Simulation summary

PBEsol gives L12 Ni3Ge in Pm-3m a G-modulus of 97 GPa and a Young's modulus of elasticity of 254 GPa. r²SCAN+rVV10 predicts that perovskite-type ScRh3B has a G-modulus of 108 GPa and a Young's modulus of elasticity of 278 GPa. r²SCAN+rVV10 predicts that InVCl3 in No. 148 has a G-modulus of 8 GPa and a Young's modulus of elasticity of 21 GPa. r2SCAN predicts that NiZnGa4 in No. 140 has a G-modulus of 39 GPa and a Young's modulus of elasticity of 104 GPa. r2SCAN gives CaAl4S7 in Pmn21 a G-modulus of 18 GPa and a Young's modulus of elasticity of 42 GPa. LDA predicts that ordered Hf0.5Zr0.5 in No. 187 has a G-modulus of 42 GPa and a Young's modulus of elasticity of 113 GPa. r²SCAN+rVV10 gives Th5RuSb3 in P63/mcm a G-modulus of 34 GPa and a Young's modulus of elasticity of 91 GPa. r2SCAN gives SrY2O in R-3m a G-modulus of 24 GPa and a Young's modulus of elasticity of 61 GPa.